{"formula": "CrLaS3", "sg": "Pnma, #62", "xc": "r2SCAN", "bulk modulus K [GPa]": 90}
{"formula": "Ag2Cl6CuPd", "sg": "P1, #1", "xc": "r2SCAN+rVV10", "electron effective mass along an axis tilted 19 degrees from [1−1−1] [m0]": 3.4, "effective mass of electrons at an angle of 11° to the crystallographic b axis [m0]": 6.5}
{"formula": "C3Mg2Ti5", "sg": "R-3m, #166", "xc": "r2SCAN", "optical dielectric constant (real part, 633 nm)": 3.3, "imaginary dielectric function ε_2(633 nm)": 15}
{"formula": "CuF7Na3", "sg": "Cm, #8", "xc": "r2SCAN", "highest spin moment in any atom-centred sphere [μB]": 1.23}
{"formula": "I3Li2O9Rb", "sg": "P21/c, #14", "xc": "r2SCAN", "E(VB) − E(VB−1) [eV]": 0.00}
{"formula": "CaCu4Mg", "sg": "F-43m, #216", "xc": "r2SCAN", "unscreened intraband plasma energy [eV]": 5.61, "lowest plasmon frequency [eV]": 8.99, "quasi-static Q_LSPR (−ε_1/ε_2) at 633 nm": 1.2, "percentage of solar radiation absorbed by an opaque slab [%]": 27, "visible light transmittance of a 10 nm film [%]": 38, "mean imaginary part of the interband dielectric function from 800 to 2500 nm": 33}
{"formula": "H3O9P3Sb2", "sg": "P-1, #2", "xc": "r2SCAN shifted to the HSE06 gap", "n(0)": 1.74, "electronic dielectric constant": 3.01, "index of refraction at 589 nm": 1.77, "birefringence Δn at long wavelengths": 0.073, "optical birefringence at 589 nm": 0.079, "ν_d": 35}
{"formula": "GaIrMg", "sg": "P-6m2, #187", "xc": "r2SCAN", "Fermi-level DOS projected onto Ir 5d orbitals (per eV per Ir atom)": 0.39, "Fermi-level DOS projected onto Ga 4s orbitals (per eV per Ga atom)": 0.073, "Fermi-level DOS projected onto Ga 4p orbitals (per eV per Ga atom)": 0.29}
{"formula": "AgRhZn2", "sg": "P4/mmm, #123", "xc": "r2SCAN", "DOS(E_F) [per eV per atom]": 0.20}
{"formula": "Ba2Pt2Sb", "sg": "C2/c", "xc": "r2SCAN+rVV10", "Drude plasma frequency [eV]": 2.24, "root-mean-square Fermi velocity [×10⁵ m/s]": 2.88, "electrical resistivity times electron MFP [×10⁻¹⁶ Ω m²]": 31.2, "minimum unscreened plasma frequency [eV]": 1.62, "largest intraband plasma frequency [eV]": 2.77, "resistivity scaling figure of merit ρλ for the best axis [×10⁻¹⁶ Ω m²]": 23.2}
{"formula": "CsZnGaBr4", "sg": "P21/m", "xc": "r2SCAN+rVV10", "cell volume per atom [Å3/atom]": 32.4}
{"formula": "Rb5KI6", "sg": "C2/m", "xc": "r2SCAN+rVV10", "EFG tensor eigenvalue V_zz for K [×10²¹ V/m²]": -0.028, "asymmetry parameter of the electric field gradient at K": 0.34, "magnitude of the K quadrupole coupling constant [MHz]": 0.041, "highest pure quadrupole resonance frequency of potassium [MHz]": 0.021}
{"formula": "GaO5SrW", "sg": "C2/c, #15", "xc": "r2SCAN+U", "mean atoms-in-molecules (AIM) charge on Sr [e]": 1.66, "mean atoms-in-molecules (AIM) charge on Ga [e]": 1.93, "mean atoms-in-molecules (AIM) charge on W [e]": 2.93, "mean atoms-in-molecules (AIM) charge on O [e]": -1.30}
{"formula": "tetragonal SrC2", "sg": "I4/mmm", "xc": "r2SCAN", "formation enthalpy [eV per atom]": -0.14, "experiment": "formation enthalpy -84.5 kJ/mol (tetragonal, 298 K)"}
{"formula": "BaPdIn5", "sg": "P4/mmm", "xc": "r2SCAN", "Drude plasma frequency [eV]": 5.30, "root-mean-square Fermi velocity [×10⁵ m/s]": 9.02, "electrical resistivity times electron MFP [×10⁻¹⁶ Ω m²]": 16.4, "minimum unscreened plasma frequency [eV]": 4.75, "largest intraband plasma frequency [eV]": 5.56, "resistivity scaling figure of merit ρλ for the best axis [×10⁻¹⁶ Ω m²]": 14.9}
{"formula": "CrAsTe", "sg": "P213", "xc": "r2SCAN", "magnitude of the spin contribution to the chromium magnetic moment in the presence of SOC [μB]": 3.00, "magnitude of the spin contribution to the arsenic magnetic moment in the presence of SOC [μB]": 0.16, "total spin moment M_spin with spin–orbit coupling (SOC) [μB per formula unit]": 3.00}
{"formula": "BrCs2I5U", "sg": "Cm, #8", "xc": "r2SCAN+U", "energy separation to the next valence band of the same spin [eV]": 0.00}
{"formula": "AlLa2Mg3Pt2", "sg": "Cm, #8", "xc": "r2SCAN", "elastic stiffness constant C46 [GPa]": 4.9}
{"formula": "BaTi4O9", "sg": "Pmmn", "xc": "r2SCAN", "B/G ratio": 2.58, "v_l [km s⁻¹]": 7.21, "transverse acoustic velocity [km s⁻¹]": 3.64, "mean acoustic wave velocity [km s⁻¹]": 4.08, "Debye temperature [K]": 525, "κ_ph,min [W/m·K]": 1.5}
{"formula": "SbTeSe4", "sg": "P2/m", "xc": "r2SCAN+rVV10", "mean atoms-in-molecules (AIM) charge on Sb [e]": 1.07, "mean atoms-in-molecules (AIM) charge on Te [e]": 0.88, "mean atoms-in-molecules (AIM) charge on Se [e]": -0.49}
{"formula": "CK5O3Se3Tl", "sg": "P-1, #2", "xc": "r2SCAN", "hull distance [meV per atom]": 0.0, "atomization energy per atom [eV per atom]": 3.78, "crystallographic density D_x [g/cc]": 3.69, "formation energy per atom including spin-orbit coupling [eV per atom]": -1.472}
{"formula": "C7H9Br4NTi", "sg": "Aea2, #41", "xc": "r2SCAN+rVV10", "mean atoms-in-molecules (AIM) charge on N [e]": -1.38, "mean atoms-in-molecules (AIM) charge on H [e]": 0.06, "mean atoms-in-molecules (AIM) charge on Ti [e]": 1.94, "mean atoms-in-molecules (AIM) charge on C [e]": 0.13, "mean atoms-in-molecules (AIM) charge on Br [e]": -0.51}
{"formula": "PbFe2O(BO3)2", "sg": "R32", "xc": "r2SCAN+U", "cell volume per atom [Å3/atom]": 15.4}
{"formula": "Cr5Ge2Mo", "sg": "P-4m2, #115", "xc": "r2SCAN", "Fermi-level DOS projected onto Mo 4d orbitals (per eV per Mo atom)": 0.47, "Fermi-level DOS projected onto Cr 3d orbitals (per eV per Cr atom)": 0.94, "Fermi-level DOS projected onto Ge 4s orbitals (per eV per Ge atom)": 0.009, "Fermi-level DOS projected onto Ge 4p orbitals (per eV per Ge atom)": 0.093}
{"formula": "C2H8N8O6Sr", "sg": "C2/c", "xc": "r2SCAN+rVV10", "B/G ratio": 3.47, "v_l [km s⁻¹]": 4.79, "transverse acoustic velocity [km s⁻¹]": 2.18, "mean acoustic wave velocity [km s⁻¹]": 2.46, "Debye temperature [K]": 342, "κ_ph,min [W/m·K]": 1.1}
{"formula": "Ag2Bi2Pd5", "sg": "C2/m, #12", "xc": "r2SCAN", "optical dielectric constant (real part, 633 nm)": -6.4, "imaginary dielectric function ε_2(633 nm)": 19}
{"formula": "CaF12Rb2Zn3", "sg": "R-3m, #166", "xc": "r2SCAN", "(ρλ)_max (worst transport axis) [×10⁻¹⁶ Ω m²]": 397, "transport spin polarisation [%]": -100}
{"formula": "InMg2Pt3Y3", "sg": "Amm2, #38", "xc": "r2SCAN", "formation enthalpy [eV per atom]": -1.05}
{"formula": "Ni5CuGa6", "sg": "Cmmm", "xc": "r2SCAN", "electron occupation of the 4p subshell per gallium atom": 2.4, "Ga 4p-band center vs. E_F (occupied states) [eV]": -4.81}
{"formula": "IrTe6Br3", "sg": "R-3c", "xc": "r2SCAN+rVV10", "formation enthalpy [eV per atom]": -0.32}
{"formula": "AlCu2GaNi2Ti2", "sg": "P-4m2, #115", "xc": "r2SCAN", "electron occupation of the 4s subshell per gallium atom": 1.2, "Ga 4s-band center vs. E_F (occupied states) [eV]": -7.53, "electron occupation of the 4p subshell per gallium atom": 2.9, "Ga 4p-band center vs. E_F (occupied states) [eV]": -3.49, "electron occupation of the 3p subshell per aluminum atom": 2.8, "Al 3p-band center vs. E_F (occupied states) [eV]": -3.42}
{"formula": "Ti2NbV", "sg": "F-43m", "xc": "r2SCAN", "Fermi-level DOS projected onto Ti 3d orbitals (per eV per Ti atom)": 0.79, "Fermi-level DOS projected onto Nb 4d orbitals (per eV per Nb atom)": 0.57, "Fermi-level DOS projected onto V 3d orbitals (per eV per V atom)": 0.61}